Calculated properties

Q: What does DFT-r2SCAN give for Zr6PtSi2 (P-62m)?
A: The average volume of zirconium atoms by Bader partitioning is 17.0 Å^3, the average volume of platinum atoms by Bader partitioning is 27.4 Å^3 and the average volume of silicon atoms by Bader partitioning is 25.7 Å^3.

Q: What does DFT-r2SCAN give for LiTbP4O12 (C2/c)?
A: The average volume of lithium atoms by Bader partitioning is 3.1 Å^3, the average volume of terbium atoms by Bader partitioning is 13.6 Å^3, the average volume of phosphorus atoms by Bader partitioning is 2.8 Å^3 and the average volume of oxygen atoms by Bader partitioning is 15.9 Å^3.

Q: What does r2SCAN+rVV10 give for C22H28Cd3N2O14P2 (P-1, no. 2)?
A: The average volume of nitrogen atoms by Bader partitioning is 8.4 Å^3, the average volume of hydrogen atoms by Bader partitioning is 5.5 Å^3, the average volume of cadmium atoms by Bader partitioning is 15.2 Å^3, the average volume of carbon atoms by Bader partitioning is 8.2 Å^3, the average volume of phosphorus atoms by Bader partitioning is 3.4 Å^3 and the average volume of oxygen atoms by Bader partitioning is 15.9 Å^3.

Q: What does r2SCAN+rVV10 give for α-cesium lead chloride?
A: The average volume of cesium atoms by Bader partitioning is 43.7 Å^3, the average volume of lead atoms by Bader partitioning is 22.7 Å^3 and the average volume of chlorine atoms by Bader partitioning is 36.5 Å^3.

Task: estimate the r2SCAN+rVV10 result for Cs2AgLaBr6 (Fm-3m, no. 225).
Answer: average volume of cesium atoms by Bader partitioning 42.4 Å^3, average volume of silver atoms by Bader partitioning 19.0 Å^3, average volume of lanthanum atoms by Bader partitioning 21.0 Å^3 and average volume of bromine atoms by Bader partitioning 40.8 Å^3

Task: estimate the DFT-r2SCAN result for La5Au3Al17 (I4mm, no. 107).
Answer: average volume of lanthanum atoms by Bader partitioning 23.3 Å^3, average volume of gold atoms by Bader partitioning 35.5 Å^3 and average volume of aluminum atoms by Bader partitioning 17.8 Å^3

Q: What does DFT-r2SCAN give for VPd4Pt4 (I4/mmm)?
A: The average volume of vanadium atoms by Bader partitioning is 9.0 Å^3, the average volume of palladium atoms by Bader partitioning is 14.5 Å^3 and the average volume of platinum atoms by Bader partitioning is 16.5 Å^3.

Q: What does DFT-r2SCAN give for CaY2In (P4/mmm, no. 123)?
A: The average volume of calcium atoms by Bader partitioning is 16.4 Å^3, the average volume of yttrium atoms by Bader partitioning is 26.7 Å^3 and the average volume of indium atoms by Bader partitioning is 49.0 Å^3.

Task: estimate the DFT-r2SCAN result for ScGaO3 (C2/c, no. 15).
Answer: average volume of scandium atoms by Bader partitioning 8.4 Å^3, average volume of gallium atoms by Bader partitioning 8.7 Å^3 and average volume of oxygen atoms by Bader partitioning 13.9 Å^3

Task: estimate the r2SCAN+U result for Mn2Cr(PO4)3 (C2/c, no. 15).
Answer: average volume of manganese atoms by Bader partitioning 7.8 Å^3, average volume of chromium atoms by Bader partitioning 8.8 Å^3, average volume of phosphorus atoms by Bader partitioning 2.8 Å^3 and average volume of oxygen atoms by Bader partitioning 14.6 Å^3

Task: estimate the DFT-r2SCAN result for Li3CuP3 (C2/m, no. 12).
Answer: average volume of lithium atoms by Bader partitioning 3.6 Å^3, average volume of copper atoms by Bader partitioning 14.4 Å^3 and average volume of phosphorus atoms by Bader partitioning 26.4 Å^3

Task: estimate the DFT-r2SCAN result for HfTi4Ru (C2/m, no. 12).
Answer: average volume of hafnium atoms by Bader partitioning 18.4 Å^3, average volume of titanium atoms by Bader partitioning 14.1 Å^3 and average volume of ruthenium atoms by Bader partitioning 27.5 Å^3

Q: What does r2SCAN+rVV10 give for C18H6S3 (P21, no. 4)?
A: The average volume of carbon atoms by Bader partitioning is 10.0 Å^3, the average volume of hydrogen atoms by Bader partitioning is 6.1 Å^3 and the average volume of sulfur atoms by Bader partitioning is 26.3 Å^3.

Q: What does DFT-r2SCAN give for VRh6Ge (P4/mmm, no. 123)?
A: The average volume of vanadium atoms by Bader partitioning is 9.0 Å^3, the average volume of rhodium atoms by Bader partitioning is 14.6 Å^3 and the average volume of germanium atoms by Bader partitioning is 12.3 Å^3.

Task: estimate the DFT-r2SCAN result for Ga2Sn (P63/mmc, no. 194).
Answer: average volume of gallium atoms by Bader partitioning 18.8 Å^3 and average volume of tin atoms by Bader partitioning 25.6 Å^3

Task: estimate the r2SCAN+rVV10 result for Ta2NbS6 (C2/m).
Answer: average volume of tantalum atoms by Bader partitioning 12.0 Å^3, average volume of niobium atoms by Bader partitioning 12.5 Å^3 and average volume of sulfur atoms by Bader partitioning 24.0 Å^3